Simulation summary

ordered In0.5Ga0.5As, In knock-on, CuAu-ordered zinc blende structure, bonded to 4 As, 144-atom cell at 0 K, kicked about 3° off [111], 2° from pointing at a bonded neighbour, on a line that passes 0.1 Å from the As atom 2.6 Å ahead, one trajectory after a recoil of 10.9 eV by r2SCAN molecular dynamics → displacement of the primary knock-on atom from its lattice site at 834.62 fs 0.52 Å
InP (space group F-43m), P knock-on, bonded to 4 In, 144-atom cell at 0 K, kicked about 3° off [-1-1-1], 3° from pointing at a bonded neighbour, on a line that passes 0.1 Å from the In atom 2.5 Å ahead, one trajectory after a recoil of 17.2 eV by r2SCAN molecular dynamics (remark: may be off, as a trajectory didn't conserve energy well) → displacement of the primary knock-on atom from its lattice site at 4.39 fs 0.45 Å, displacement of the primary knock-on atom from its lattice site at 5.53 fs 0.56 Å, displacement of the primary knock-on atom from its lattice site at 7.99 fs 0.78 Å, displacement of the primary knock-on atom from its lattice site at 12.92 fs 1.03 Å, displacement of the primary knock-on atom from its lattice site at 18.62 fs 0.90 Å, displacement of the primary knock-on atom from its lattice site at 26.02 fs 0.47 Å
GaSb (space group F-43m), Sb knock-on, bonded to 4 Ga, 144-atom cell at 0 K, kicked along [-0.2 -1 -0.57], 29° from pointing at a bonded neighbour, on a line that passes 1.3 Å from the Ga atom 2.3 Å ahead, one trajectory after a recoil of 14.3 eV by r2SCAN molecular dynamics → displacement of the primary knock-on atom from its lattice site at 865.62 fs 0.30 Å
GaN (space group P63mc), recoiling N atom, wurtzite structure, bonded to 4 Ga, 192-atom cell at 0 K, kicked about 3° off [000-1], 3° from pointing at a bonded neighbour, on a line that passes 0.1 Å from the Ga atom 1.9 Å ahead, one trajectory after a recoil of 74 eV by r2SCAN molecular dynamics (remark: the pseudopotentials are a few % off in the closest collision) → displacement of the primary knock-on atom from its lattice site at 2.47 fs 0.76 Å, displacement of the primary knock-on atom from its lattice site at 3.59 fs 1.02 Å, displacement of the primary knock-on atom from its lattice site at 5.45 fs 1.04 Å, displacement of the primary knock-on atom from its lattice site at 8.07 fs 0.60 Å, displacement of the primary knock-on atom from its lattice site at 11.61 fs 0.51 Å, displacement of the primary knock-on atom from its lattice site at 17.51 fs 1.44 Å
BN, N knock-on, hexagonal BN structure, bonded to 3 B, 192-atom cell at 0 K, at r2SCAN+rVV10's lattice, kicked along [1 -0.55 -0.45 -0.43], 45° from pointing at a bonded neighbour, on a line that passes 0.6 Å from the N atom 5.0 Å ahead, one trajectory after a recoil of 24.8 eV by r2SCAN molecular dynamics → displacement of the primary knock-on atom from its lattice site at 26.42 fs 2.71 Å, displacement of the primary knock-on atom from its lattice site at 39.91 fs 2.76 Å, displacement of the primary knock-on atom from its lattice site at 59.09 fs 2.76 Å, displacement of the primary knock-on atom from its lattice site at 87.46 fs 2.94 Å, displacement of the primary knock-on atom from its lattice site at 130.4 fs 2.71 Å
GaInO4Zn, O knock-on, layered, Ga/Zn-ordered structure, axes b < a < c, bonded to 2 Ga and 2 Zn, 182-atom cell at 0 K, kicked along [0.39 -1 -0.17], 62° from pointing at a bonded neighbour, on a line that passes 0.5 Å from the O atom 4.2 Å ahead, one trajectory after a recoil of 14.3 eV by r2SCAN molecular dynamics (remark: may be off, as a trajectory didn't conserve energy well) → displacement of the primary knock-on atom from its lattice site at 27.69 fs 2.60 Å, displacement of the primary knock-on atom from its lattice site at 42.12 fs 2.94 Å, displacement of the primary knock-on atom from its lattice site at 62.43 fs 3.11 Å, displacement of the primary knock-on atom from its lattice site at 95.45 fs 3.78 Å, displacement of the primary knock-on atom from its lattice site at 140.16 fs 3.92 Å, displacement of the primary knock-on atom from its lattice site at 207.65 fs 3.58 Å
Se2W, W knock-on, 2H polytype, bonded to 6 Se, 150-atom cell at 0 K, at r2SCAN+rVV10's lattice, kicked about 3° off [-1010], 38° from pointing at a bonded neighbour, on a line that passes 1.6 Å from the W atom 2.9 Å ahead, one trajectory after a recoil of 42.8 eV by r2SCAN molecular dynamics → displacement of the primary knock-on atom from its lattice site at 1060.85 fs 3.17 Å, displacement of the primary knock-on atom from its lattice site at 1585.16 fs 3.04 Å
CSi (space group P63mc), Si knock-on, 4H polytype, on one of the polytype's inequivalent sites, bonded to 4 C, 192-atom cell at 0 K, kicked along [1 -0.61 -0.39 0.7], 33° from pointing at a bonded neighbour, on a line that passes 0.7 Å from the Si atom 3.0 Å ahead, one trajectory after a recoil of 81 eV by r2SCAN molecular dynamics → displacement of the primary knock-on atom from its lattice site at 36.33 fs 3.10 Å, displacement of the primary knock-on atom from its lattice site at 55.3 fs 3.00 Å, displacement of the primary knock-on atom from its lattice site at 81.65 fs 2.81 Å, displacement of the primary knock-on atom from its lattice site at 123.23 fs 2.64 Å, displacement of the primary knock-on atom from its lattice site at 183.44 fs 0.72 Å, displacement of the primary knock-on atom from its lattice site at 276.44 fs 0.45 Å
GaP (space group F-43m), Ga knock-on, bonded to 4 P, 144-atom cell at 0 K, kicked about 3° off [100], 53° from pointing at a bonded neighbour, on a line that passes 1.8 Å from the P atom 4.2 Å ahead, one trajectory after a recoil of 18.8 eV by r2SCAN molecular dynamics → displacement of the primary knock-on atom from its lattice site at 59.41 fs 3.43 Å, displacement of the primary knock-on atom from its lattice site at 86.4 fs 3.95 Å, displacement of the primary knock-on atom from its lattice site at 132.57 fs 3.86 Å, displacement of the primary knock-on atom from its lattice site at 194.89 fs 3.49 Å, displacement of the primary knock-on atom from its lattice site at 294.03 fs 3.88 Å, displacement of the primary knock-on atom from its lattice site at 434.9 fs 5.42 Å
AlAs (space group F-43m), recoiling As atom, bonded to 4 Al, 144-atom cell at 0 K, kicked along [0.32 -0.48 1], 26° from pointing at a bonded neighbour, on a line that passes 1.1 Å from the Al atom 2.2 Å ahead, one trajectory after a recoil of 18.8 eV by r2SCAN molecular dynamics → displacement of the primary knock-on atom from its lattice site at 676.29 fs 0.96 Å, displacement of the primary knock-on atom from its lattice site at 1012.3 fs 0.37 Å
Sb2Te3, recoiling Sb atom, tetradymite structure, bonded to 6 Te, 140-atom cell at 0 K, at r2SCAN+rVV10's lattice, kicked along [-1 0.13 0.87 0.07], 18° from pointing at a bonded neighbour, on a line that passes 0.9 Å from the Te atom 2.8 Å ahead, one trajectory after a recoil of 32.6 eV by r2SCAN molecular dynamics → displacement of the primary knock-on atom from its lattice site at 864.06 fs 3.99 Å, displacement of the primary knock-on atom from its lattice site at 1291.56 fs 3.86 Å